Simulation summary

1. Sc2InGaN4 (space group Cmmm): PBEsol theoretical VBM–CBM gap 0.31 eV
2. Mo2ZrCN2 (space group I4/mmm): PET-OMat-S (machine-learned potential) cell volume per atom 11.0 Å³ per atom
3. ZrNbSi2 (space group Pmc21): PBE cell volume per atom 16.6 Å³ per atom
4. monoclinic Ni3Sn4 (space group C2/m, #12), biaxially strained by +1% in the (001) plane: PBE maximum distance from Sn to its first-shell neighbors 3.006 Å, strain along the (001) plane normal -0.865 %
5. cubic AlB3P4 (space group P-43m, #215): PET-OMat-S (machine-learned potential) (remark: without LO-TO splitting) maximum zone-center phonon frequency (no LO-TO splitting) 693 cm-1
6. rhombohedral InGa2AlAs4 (space group R3m, #160), fixed InGa2AlP4 cell: PBEsol theoretical minimum vertical band gap 0.381 eV
7. Li6PAs (space group P-6m2): SCAN cell volume per atom 15.2 Å³ per atom
8. trigonal TaWS2Se2 (space group P3m1, #156), under 4 GPa: r2SCAN electronic DOS in a window of about ±0.2 eV centered on the Fermi energy 0.414 states/eV per atom
9. rhombohedral In2GaAl2P5 (space group R3m, #160), biaxially strained by +0.5% in the (10-10) plane: PBEsol hole eff. mass (directional harmonic avg.) 0.240 m_e, strain-induced change in total energy 0.513 meV/atom, mean in-plane stress σ∥ (positive = tensile) 0.737 GPa
10. monoclinic ZrMoS4 (space group P2/m, #10): rVV10 electronic DOS in a window of about ±0.2 eV centered on the Fermi energy 0.587 states/eV per atom, spin polarization P close to the Fermi level 8.69 %, largest on-site spin moment 0.470 Bohr magnetons
11. fluorite-type lanthanum dihydride (space group Fm-3m, #225): PBEsol elastic stiffness constant C44 47.84 GPa, Poisson's ratio νH in the Hill approximation 0.290, speed of sound (longitudinal, polycrystalline) 4.544 km s⁻¹, polycrystalline shear wave velocity 2.470 km s⁻¹, Debye temperature ΘD from the average sound velocity 335.9 K; vs measured: Debye temperature = 243 K
12. rock-salt silver chloride, [110]–[001] shear strain: +2.25%: r2SCAN strain-induced change in total energy 0.186 meV/atom, shearing stress 0.122 GPa